Computed values

La5FeAg2 in Pbam, (010) surface, 18.3 Å film by AM05 (remark: doubtful: it includes the strain energy of another functional's geometry) → surface energy σ 0.87 J/m2
YAgSn in P63mc, (10-10) surface, 4.0 Å film by PBEsol → surface energy σ 1.31 J/m2
Sc$_{3}$PtGa$_{2}$Al$_{3}$ in P$\bar{6}$2m, (10$\bar{1}$0) surface, d$_{slab}$ = 17.3 Å by r²SCAN+D3(BJ)-ATM (remark: doubtful: it includes the strain energy of another functional's geometry) → surface energy σ 1.93 J/m2
Nb$_{3}$WMo$_{6}$ in P2$_{1}$/m, (010) surface, d$_{slab}$ = 8.9 Å by HSE06 (remark: doubtful: it includes the strain energy of another functional's geometry) → surface energy σ 3.08 J/m2